Calculated properties

Task: estimate the DFT-LDA result for strontium hexafluorozirconate (space group Fm-3m) (at the lattice parameters of SrTiF6) (remark: doubtful).
Answer: electron effective mass 2.51 m_e

Q: What does r²SCAN+rVV10 give for SnC2N2Se2 (space group P-1)?
A: The electron effective mass is 1.19 m_e.

Q: What does GGA-PBEsol give for In3Ga2P4As (space group I-4m2) (at a pressure of 1.5 GPa)?
A: The electron effective mass is 0.06 m_e.

Q: What does r²SCAN give for BaAu2SnSeS3 (space group P1)?
A: The electron effective mass is 0.41 m_e.

Task: estimate the r²SCAN result for LaGaH4F2 (space group I4/mmm) (at the lattice parameters of LuGaH4F2).
Answer: electron effective mass 0.77 m_e

Q: What does r²SCAN+SOC give for KHgTlCl6 (space group P312)?
A: The electron effective mass is 0.79 m_e.

Q: What does HSE give for Li2CdGeS3Se (space group Cm)?
A: The electron effective mass is 0.24 m_e.

Q: What does r²SCAN give for ordered Hg0.25Zn0.75S (space group P3m1)?
A: The electron effective mass is 0.16 m_e.

Q: What does GLLB-SC give for C4H7BrINTe2 (space group Cc) (at a pressure of 9 GPa)?
A: The electron effective mass is 1.48 m_e.

Task: estimate the r²SCAN+D3(BJ) result for C14H6Mn2O6 (space group P-1) (at a pressure of 3 GPa) (remark: doubtful).
Answer: electron effective mass 5.74 m_e

Task: estimate the PBEsol+D3(BJ) result for tetragonal CHN (space group I4mm) (at 1 GPa) (remark: doubtful).
Answer: electron effective mass 1.20 m_e

Task: estimate the HSE06+D3 result for CSe2 (space group P42/mnm) (at 0.5 GPa) (remark: doubtful).
Answer: electron effective mass 1.13 m_e

Q: What does r²SCAN give for Zn2Pb2GeO8 (space group C2/m) (on the lattice of Zn2Sn2GeO8)?
A: The electron effective mass is 0.23 m_e.

Task: estimate the GLLB-SC result for Mg3S2Se (space group P-4m2).
Answer: electron effective mass 0.28 m_e

Task: estimate the GGA-PBEsol result for InCuPbS3 (space group Ama2).
Answer: electron effective mass 0.29 m_e

Task: estimate the r²SCAN+D3(BJ)-ATM result for In4SnSe4 (space group Pa-3).
Answer: electron effective mass 0.14 m_e

Q: What does GGA-PBEsol give for monoclinic WO3 (space group P21/c) (+4.5% shear strain between [010] and [001])?
A: The electron effective mass is 0.40 m_e.
In experiments on unstrained WO3 (P21/c), the electron mass is 0.9 m_e (298 K, approximate value).

Task: estimate the HSE06+D3 result for fcc argon (space group Fm-3m) (at a pressure of 3 GPa).
Answer: electron effective mass 0.50 m_e
Experimentally, Ar (solid, Fm-3m) at ambient pressure has an electron mass of 0.45 m_e (from Wannier series of methyl iodide impurity, impurity absorption spectra).

Q: What does r²SCAN give for Al5Ga3N8 (space group C222)?
A: The electron effective mass is 0.35 m_e.

Task: estimate the r²SCAN result for LiVSe2 (space group R3m).
Answer: electron effective mass 1.05 m_e

Q: What does GGA-PBEsol give for BaAl2ZrO6 (space group R32)?
A: The electron effective mass is 1.10 m_e.

Q: What does MS-B86bl give for Hf2TiSiO8 (space group P2/m) (at a pressure of 9 GPa) (remark: doubtful)?
A: The electron effective mass is 1.27 m_e.

Q: What does GGA-PBEsol give for Sr2HfTiO6 (space group Fm-3m) (at a pressure of 10 GPa)?
A: The electron effective mass is 0.56 m_e.

Task: estimate the GGA-PBEsol result for Mg2Pb3S3Se2 (space group Imm2) (at a pressure of 6 GPa).
Answer: electron effective mass 0.24 m_e

Task: estimate the SG4 result for MgZn3SeTe3 (space group R3m).
Answer: electron effective mass 0.11 m_e

Task: estimate the AM05 result for ordered Cs0.75Na0.25S (space group Immm).
Answer: electron effective mass 0.56 m_e

Q: What does HSE give for MgHg2ZnTe4 (space group P-4m2) (+1% uniaxial strain along [001], other dimensions held)?
A: The electron effective mass is 0.08 m_e.

Task: estimate the vdW-DF2 result for MgVO3 (space group Cmcm) (remark: doubtful).
Answer: electron effective mass 2.18 m_e

Task: estimate the r²SCAN result for Mg2Al2ZnS6 (space group C2/m) (remark: doubtful).
Answer: electron effective mass 0.41 m_e

Q: What does vdW-DF2 give for K3Rb3H4Cl2 (space group C2)?
A: The electron effective mass is 0.64 m_e.

Task: estimate the rev-vdW-DF2 result for C2BrNO (space group P-1) (at the lattice parameters of C2ClNO).
Answer: electron effective mass 2.05 m_e

Task: estimate the DFT-LDA result for C16H28N2O2Hg (space group C2).
Answer: electron effective mass 7.35 m_e